Simulation summary

r²SCAN ΔSCF on r²SCAN+rVV10 geometries predicts that a C atom (in a molecule with no bond to the surface; bonded to 2 H, O and C) of intact adsorbed SiMe3(OEt) on amorphous SiO2 surface with OH at an areal density of 4.1 nm⁻² (at a coverage of 0.69/nm²) (remark: not checked against measurements; one small patch, and a learned potential made the glass; the surface is metastable, as it has a lower form) has a core-level C 1s binding-energy shift (relative to C bonded to 2 H, O and C in gaseous SiMe3(OEt)) of -0.05 eV, an initial-state part of the C 1s shift (relative to C bonded to 2 H, O and C in gaseous SiMe3(OEt)) of 0.58 eV and a final-state (screening) part of the C 1s shift (relative to C bonded to 2 H, O and C in gaseous SiMe3(OEt)) of -0.63 eV.
binary-encounter-Bethe (BEB) theory on Hartree-Fock orbitals with an ωB97M-V threshold predicts that gaseous VS (name: vanadium monosulfide) (remark: not checked against measurements; its ionization threshold is unsure; Hartree-Fock's electronic state may differ from DFT's) has a Maxwellian-averaged ionization rate coefficient at an electron temperature of 2 eV of 1e-15 m³/s, a Maxwellian-averaged ionization rate coefficient at an electron temperature of 3 eV of 5.7e-15 m³/s, a Maxwellian-averaged ionization rate coefficient at an electron temperature of 5 eV of 2.5e-14 m³/s and a Maxwellian-averaged ionization rate coefficient at an electron temperature of 10 eV of 9.2e-14 m³/s.
optB88-vdW//rev-vdW-DF2 gives HCN* → CN* + H* on C49 TiSi2(021) (Si-terminated, a < c < b setting) (remark: the same calculation in rev-vdW-DF2 missed its lab check) an Ea from the adsorbed reactant of 1.09 eV and a transition-state level on the energy profile, with the gas-phase reactant as zero of -0.82 eV.
LAK + Landauer transport gives N_i at the Σ3 (111)[1-10] STGB in CsCl-type RuAl (segregant areal density 6.49 nm^-2) (remark: the same calculation in r2SCAN missed its lab check on pure metals' clean boundaries; the solute hardly binds there; the solute's site lies off the boundary plane; the functionals differ widely on the added resistance; may not be converged) a solute-induced increase in specific grain boundary resistance of 0.47 fΩ m², an AR of 2.00 fΩ m², a mean electron reflection probability of 73.4 % and an area-normalized Landauer conductance of 0.3680 ×10¹⁵ S/m².
DFT (LDA) predicts that a parallel bilayer of WS2 on MoS2 midway between AbA BcB and AbA CaC stacking (planes listed from the bottom, A/B/C for anions, layers strained to share one in-plane unit cell, doped via symmetric top and back gates, Fermi-Dirac smearing of 300 K, atomic coordinates frozen) (remark: not checked against measurements) has an electronic free energy with respect to AbA BcB stacking under electron doping of 3×10¹³ cm⁻² of 18.12 meV per unit cell.
transition-state theory on rev-vdW-DF2//r²SCAN+rVV10 predicts that the reaction MoO2Cl2 → MoO2Cl* + Cl* at a full inhibitor layer of 3-hexyne (bound by hexyne → C6H9* + ½ H2; 3.3 per nm²) on clean (110) surface of molybdenum (in-plane cell area 1.54 nm², pressure of the gas 10 Pa) (remark: not checked against measurements; from a constrained structure, not a true saddle; the top may be a constrained point on the way into the layer; with estimated vibrations) has a log10(k_−1/s⁻¹) for the reverse step at 400 °C of -5.0 and a log10 of the reactive sticking coefficient at 400 °C of -7.1.
binary-encounter-Bethe (BEB) theory on Hartree-Fock orbitals with an ωB97M-V threshold gives gaseous GaCl2(NC4H8) (name: dichloro(pyrrolidino)gallium) (remark: not checked against measurements) a total electron impact ionisation cross-section at 70 eV of 20.0 Å², a total electron impact ionisation cross-section at 100 eV of 19.6 Å², a total electron impact ionisation cross-section at 200 eV of 15.8 Å², a total electron impact ionisation cross-section at 500 eV of 9.43 Å² and a total electron impact ionisation cross-section at 1000 eV of 5.80 Å².
HSE06 on r²SCAN+rVV10 geometries gives HfO2 in the polar orthorhombic Pca2_1 phase (coherent (nucleation-free) switching with polar-spacer role reversal, (001) film, -2% biaxial strain) a calculated band gap (at the transition state) of 6.35 eV.
r²SCAN+rVV10 predicts that the etch reaction YF3(s) + 3 CH3OH(g) → Y(OCH3)3(g) + 3 HF(g) of bulk YF3 in Pnma has an energy of the overall reaction per atom removed of 6.59 eV.
TASK on r²SCAN geometries predicts that 4H-SiC (space group P6₃mc) with 1.56% of the C atoms replaced by N (7.6×10²⁰ cm⁻³) (periodic neutral impurity centers of 3m symmetry, pseudo-cubic site with a first shell of 4 Si, pristine r2SCAN lattice vectors, non-SOC calculation) (remark: the same calculation in HSE06 missed its lab check; another form is close in energy, and other methods may prefer it) has an optical effective mass of the undoped host in the rigid-band approximation at the same electron concentration of 0.407 mₑ and an unscreened plasma frequency ħω_p (rigid-band model of the undoped host, same electron density) of 1.60 eV.
ωB97M-V//r²SCAN+rVV10 gives the etch step CHF3(g) → CF2 (near the surface, with no covalent bond to it) + F (on 1 Ti) + H (on 1 O) (CHF3 breaking its C-F bond) on clean anatase TiO2(001) (simulation cell with a 1.28 nm² cross-section parallel to the surface) (remark: not checked against measurements) an adsorption energy before reaction (negative if bound) of -0.62 eV and a reaction energy from the separated reactants to the product of -0.22 eV.
r²SCAN ΔSCF on r²SCAN+rVV10 geometries gives a surface Ga atom (bonded to 3 O, and to O of the adsorbate; 1.2 Å below the adsorbate-free surface's top heavy atom) beside intact adsorbed Si(OEt)4 on amorphous InGaZnO4 surface with OH at an areal density of 6.9 nm⁻² (at a coverage of 0.86/nm²) (remark: its lab check passed, but had no case like this; one small patch, and a learned potential made the glass; the surface is metastable, as it has a lower form; partly dissociated, with a bond stretched by over 18%; a bond of the surface opens) a Ga 2p3/2 chemical shift referenced to the substrate's own Ga 2p3/2 line of 0.52 eV, an initial-state contribution to the substrate-referenced gallium 2p3/2 binding-energy shift of 0.13 eV and a Ga 2p3/2 XPS shift due to final-state effects, measured from the substrate's own peak of 0.39 eV.